Simulation summary

zircon-type HfSiO₄, Ru-on-Si substitution (RuSi); DD-RSH-CAM; Ru–O nearest-neighbour bond length for charge +3: 1.68 Å; off-center displacement of Ru (charge state +3): 0.38 Å; Ru–O nearest-neighbour bond length for charge +2: 1.71 Å; off-center displacement of Ru (charge state +2): 0.00 Å; Ru–O nearest-neighbour bond length for charge +1: 1.78 Å; off-center displacement of Ru (charge state +1): 0.00 Å